1. the reaction CH3CHCH* + O* → CH3CHC* + OH* on Co(0001): optB88-vdW//rev-vdW-DF2 (remark: not checked against measurements) reaction energy (each species adsorbed separately) -0.01 eV
2. clean (0001) facet of Ru, reaction [C6H4N3]H* + Hf(NMe2)4 → [C6H4N3]Hf(NMe2)3* + HNMe2 (Hf(NMe2)4 = tetrakis(dimethylamido)hafnium) at a full inhibitor layer of benzotriazole (bound by benzotriazole → C6H5N3*; 1.9 per nm²), slab cell with a surface area of 1.57 nm²: rev-vdW-DF2//r²SCAN+rVV10 (remark: not checked against measurements) reaction energy (from the separated reactants to the adsorbed products) -1.14 eV, reaction energy (from the separated reactants to the separated products) -0.97 eV
3. hydroxylated α-Al2O3(0001), with 15.3 bridging OH per nm², reaction O-H* + O-MoF5* → (O)2MoF4* + HF (later ligand exchange; following O-H* + MoF6 → O-MoF5* + HF; the grafted Mo is bonded to one O of the surface), 1.37 nm² cell: HSE06-D3(BJ)//r²SCAN+rVV10 (remark: not checked against measurements) reaction energy (to the separated products) 1.10 eV, reaction energy (to the separated products, at the best site found) 0.59 eV, reaction energy (to the adsorbed products, before desorption) 0.47 eV, desorption energy of the gaseous product 0.62 eV
4. the reaction MoOBr2* → MoBr2* + O* on Mo/N-terminated β-Mo2N(001): RPBE//rev-vdW-DF2 (remark: this method puts whole depositions too far uphill) reaction energy (each species adsorbed separately) 0.32 eV